At the B2GP-PLYP-D3(BJ)//ωB97X-D3(BJ) level, gaseous MoOCl(NH2)⁻ (doublet, anion of: amidochlorooxomolybdenum) shows an electronic energy difference E(quartet) − E(doublet) of 0.37 eV.
At the r2SCAN-D4//ωB97X-D3(BJ) level, gaseous Ni(acac)2⁺ (doublet, cation of: bis(acetylacetonato)nickel) (remark: a ground state's spin is unsure) shows an electronic energy difference E(quartet) − E(doublet) of 0.61 eV.
At the PBE0-D3(BJ)//ωB97X-D3(BJ) level, gaseous CrBr4⁺ (doublet, cation of: chromium tetrabromide) (remark: a ground state's spin is unsure) shows an electronic energy difference E(quartet) − E(doublet) of 0.46 eV.
According to r2SCAN-D4//ωB97X-D3(BJ), gaseous RuO(OH)2⁻ (doublet, anion of: dihydroxooxoruthenium) has an electronic energy difference E(quartet) − E(doublet) of 0.47 eV.
According to PBE0-D3(BJ)//ωB97X-D3(BJ), gaseous Mo(CO)3(CNMe)⁺ (doublet, cation of: tricarbonyl(methyl isocyanide)molybdenum) has an electronic energy difference E(quartet) − E(doublet) of 0.39 eV.
At the PBE0-D3(BJ)//ωB97X-D3(BJ) level, gaseous OsS2⁺ (doublet, cation of: osmium disulfide) shows an electronic energy difference E(quartet) − E(doublet) of 0.14 eV.
According to ωB97M-V//ωB97X-D3(BJ), gaseous RuClBr3⁺ (doublet, cation of: tribromochlororuthenium) has an electronic energy difference E(quartet) − E(doublet) of 0.31 eV.
According to ωB97M-V//ωB97X-D3(BJ), gaseous Ru(chd)⁻ (doublet, anion of: (1,3-cyclohexadiene)ruthenium) has an electronic energy difference E(quartet) − E(doublet) of 0.39 eV.
At the B2GP-PLYP-D3(BJ)//ωB97X-D3(BJ) level, gaseous MoMe(CO)2 (name: dicarbonyl(methyl)molybdenum) shows an electronic energy difference E(quartet) − E(doublet) of 0.67 eV.
At the ωB97M-V//ωB97X-D3(BJ) level, gaseous OsOCl2⁻ (doublet, anion of: dichlorooxoosmium) shows an electronic energy difference E(quartet) − E(doublet) of 0.33 eV.
According to PBE0-D3(BJ)//ωB97X-D3(BJ), gaseous TiF(OH)⁻ (doublet, anion of: fluoro(hydroxo)titanium) has an electronic energy difference E(quartet) − E(doublet) of 0.16 eV.
At the ωB97M-V//ωB97X-D3(BJ) level, gaseous RhH2Cl⁺ (doublet, rearranged, cation of: chlorodihydridorhodium) (remark: a ground state's spin is unsure) shows an electronic energy difference E(quartet) − E(doublet) of 0.11 eV.
At the PBE0-D3(BJ)//ωB97X-D3(BJ) level, gaseous FeCpMe(CO)⁻ (doublet, anion of: carbonyl(cyclopentadienyl)(methyl)iron) shows an electronic energy difference E(quartet) − E(doublet) of 0.23 eV.
At the PBE0-D3(BJ)//ωB97X-D3(BJ) level, gaseous RuO2I2⁻ (doublet, anion of: diiododioxoruthenium) shows an electronic energy difference E(quartet) − E(doublet) of 0.19 eV.
According to B2GP-PLYP-D3(BJ)//ωB97X-D3(BJ), gaseous MoOF2⁻ (doublet, anion of: difluorooxomolybdenum) has an electronic energy difference E(quartet) − E(doublet) of 0.44 eV.
According to ωB97M-V//ωB97X-D3(BJ), gaseous Zr(NEt2) (name: (diethylamido)zirconium) (remark: a ground state's spin is unsure) has an electronic energy difference E(quartet) − E(doublet) of 0.29 eV.
At the ωB97M-V//ωB97X-D3(BJ) level, gaseous Ru(tBu-dad)⁻ (doublet, anion of: (1,4-di-tert-butyl-1,4-diazabutadiene)ruthenium) shows an electronic energy difference E(quartet) − E(doublet) of 0.16 eV.
According to PBE0-D3(BJ)//ωB97X-D3(BJ), gaseous WF3(OH)⁻ (doublet, anion of: trifluoro(hydroxo)tungsten) has an electronic energy difference E(quartet) − E(doublet) of 0.10 eV.
According to B2GP-PLYP-D3(BJ)//ωB97X-D3(BJ), gaseous Ti(OiPr)2⁻ (doublet, anion of: diisopropoxotitanium) (remark: spin-contaminated) has an electronic energy difference E(quartet) − E(doublet) of 0.64 eV.
At the r2SCAN-D4//ωB97X-D3(BJ) level, gaseous Ru(O2CH)2⁻ (doublet, anion of: bis(formato)ruthenium) (remark: a ground state's spin is unsure) shows an electronic energy difference E(quartet) − E(doublet) of 0.05 eV.
At the r2SCAN-D4//ωB97X-D3(BJ) level, gaseous IrI3⁻ (doublet, anion of: iridium triiodide) (remark: a ground state's spin is unsure) shows an electronic energy difference E(quartet) − E(doublet) of 0.00 eV.
At the ωB97M-V//ωB97X-D3(BJ) level, gaseous IrCl3⁺ (doublet, cation of: iridium trichloride) (remark: a ground state's spin is unsure) shows an electronic energy difference E(quartet) − E(doublet) of 0.06 eV.
According to r2SCAN-D4//ωB97X-D3(BJ), gaseous W(PF3)2⁻ (doublet, anion of: bis(trifluorophosphine)tungsten) has an electronic energy difference E(quartet) − E(doublet) of 0.23 eV.
According to B2GP-PLYP-D3(BJ)//ωB97X-D3(BJ), gaseous Mo(CO)2(PH3)⁺ (doublet, cation of: dicarbonyl(phosphine)molybdenum) (remark: a ground state's spin is unsure) has an electronic energy difference E(quartet) − E(doublet) of 0.33 eV.
At the B2GP-PLYP-D3(BJ)//ωB97X-D3(BJ) level, gaseous TiCl(OMe)⁻ (doublet, anion of: chloro(methoxo)titanium) (remark: spin-contaminated) shows an electronic energy difference E(quartet) − E(doublet) of 0.42 eV.
According to r2SCAN-D4//ωB97X-D3(BJ), gaseous TaF(NH2) (name: amidofluorotantalum) (remark: a ground state's spin is unsure) has an electronic energy difference E(quartet) − E(doublet) of -0.01 eV.
At the ωB97M-V//ωB97X-D3(BJ) level, gaseous OsMe4⁻ (doublet, anion of: tetramethylosmium) shows an electronic energy difference E(quartet) − E(doublet) of 0.25 eV.
At the ωB97M-V//ωB97X-D3(BJ) level, gaseous Mo(C6H6)(CO)⁻ (doublet, anion of: (benzene)(carbonyl)molybdenum) shows an electronic energy difference E(quartet) − E(doublet) of 0.15 eV.
According to PBE0-D3(BJ)//ωB97X-D3(BJ), gaseous PtO2⁺ (doublet, cation of: platinum dioxide) has an electronic energy difference E(quartet) − E(doublet) of 0.42 eV.
According to PBE0-D3(BJ)//ωB97X-D3(BJ), gaseous RhCl⁻ (doublet, anion of: rhodium monochloride) has an electronic energy difference E(quartet) − E(doublet) of 0.07 eV.
According to PBE0-D3(BJ)//ωB97X-D3(BJ), gaseous WHF3⁻ (doublet, anion of: trifluorohydridotungsten) (remark: a ground state's spin is unsure) has an electronic energy difference E(quartet) − E(doublet) of -0.02 eV.
According to PBE0-D3(BJ)//ωB97X-D3(BJ), gaseous Ru(EtCp)Me⁻ (doublet, anion of: (ethylcyclopentadienyl)(methyl)ruthenium) (remark: a ground state's spin is unsure) has an electronic energy difference E(quartet) − E(doublet) of 0.17 eV.